Computed values

With DD-r2SCAN, we obtain for Ge$_{\mathrm{Ga}}$-N$_{\mathrm{O}}$ in β-gallium(III) oxide (ground-state structure at each charge state q) (remark: the pair may not be bound; not checked against measurements) a lowest principal value of the elastic dipole (positive if it expands the crystal) (charge +2, Fermi level at the valence band top) of -7.1 eV, a middle principal value of the elastic dipole (positive if it expands the crystal) (charge +2, Fermi level at the valence band top) of 2.5 eV and a highest principal value of the elastic dipole (positive if it expands the crystal) (charge +2, Fermi level at the valence band top) of 7.5 eV.